Computed values

Formula & Case & Method & Remark & Result \\
\hline
hydroxylated α-Al$_2$O$_3$(0001) slab carrying 15.3 bridging OH groups per square nanometre & reaction O-H* + SnMe4 → O-SnMe3* + CH4 (first ligand exchange), 1.37 nm² cell & RPBE//r2SCAN+rVV10 & not checked against measurements & adsorption energy before reaction (negative if bound) 0.31 eV; reaction energy (from the separated reactants to the separated products) 0.08 eV; reaction energy (from the separated reactants to the separated products, at the best site found) 0.07 eV; reaction energy (from the separated reactants to the adsorbed products, before desorption) 0.17 eV; desorption energy of the gaseous product -0.09 eV \\
H-Ge(100) surface (2×1, 1 H on each dimer atom) & etch step (*Ge)2(*GeH)GeF + HCl(g) → (*Ge)2GeClF + *GeH2 (HCl breaking the Ge-Ge dimer bond), 1.28 nm² cell & HSE06-D3(BJ)//r2SCAN+rVV10 & not checked against measurements & adsorption energy before reaction (negative if bound) -0.44 eV \\
α-cristobalite SiO$_2$(101) at a single-silanol coverage of 4.9 groups/nm² & etch step H(g) → H (on the site's own Si), with the surface's Si-C parted (the first reaction of H• near the Si-O back bond of (*CH2)2(*O)SiF; CH2 in place of two of the site's O neighbours), 1.63 nm² cell & r2SCAN+rVV10 & not checked against measurements & adsorption energy before reaction (negative if bound) -0.11 eV; reaction energy (from the separated reactants to the product) 0.03 eV \\
clean ($\bar{1}$11) face of m-HfO$_2$ & reaction GaMe3 → GaMe2* + Me* (dissociative adsorption), 1.31 nm² cell & r2SCAN+rVV10 & not checked against measurements & adsorption energy before reaction (negative if bound) -1.63 eV; reaction energy (from the separated reactants to the product) -1.28 eV \\
Si(111), with one H on each top Si atom & etch step Cl2(g) → Cl (on a further Si) + Cl (on a further Si), with the surface's Si-Si and Si-Si parted, and Si-H formed (the first reaction of Cl2 near the Si-Si back bond of (*Si)SiCl3; once the site has reacted with 2 HCl), 1.15 nm² cell & HSE06-D3(BJ)//r2SCAN+rVV10 & not checked against measurements & adsorption energy before reaction (negative if bound) -0.29 eV; reaction energy (from the separated reactants to the product) -0.81 eV \\
bare GaP(110) & etch step NF3(g) → F (on 1 Ga) + NF2 (on 1 P) (NF3 breaking its N-F bond), 1.25 nm² cell & r2SCAN+rVV10 & not checked against measurements & adsorption energy before reaction (negative if bound) -0.26 eV; reaction energy (from the separated reactants to the product) -2.34 eV \\
Si$_{0.5}$Ge$_{0.5}$(100)-(2×1):H (one H per dimer atom) & etch step Cl2(g) → Cl (on a further Si) + Cl (on the site's neighbour Si), with the surface's Si-Si parted, and Si-H formed (the first reaction of Cl2 near the Si-Si back bond of (*GeH)(*Si)2SiH), near the site: one Si that starts bonded to Si at 2.35, Ge at 2.38, Ge at 2.40 and Ge at 2.41 Å, 1.22 nm² cell & rev-vdW-DF2//r2SCAN+rVV10 & not checked against measurements; one random arrangement of the alloy & adsorption energy before reaction (negative if bound) -0.35 eV; reaction energy (from the separated reactants to the product) -1.80 eV \\
hydroxylated cubic bixbyite In$_2$O$_3$(111) with 3.4 bridging OH groups per nm² & reaction O-H* + MgCp2 → O-Mg(C5H5)* + CpH (first ligand exchange), 1.78 nm² cell & r2SCAN+rVV10 & not checked against measurements & adsorption energy before reaction (negative if bound) -1.71 eV; reaction energy (from the separated reactants to the separated products) -0.95 eV; reaction energy (from the separated reactants to the adsorbed products, before desorption) -1.60 eV; desorption energy of the gaseous product 0.65 eV \\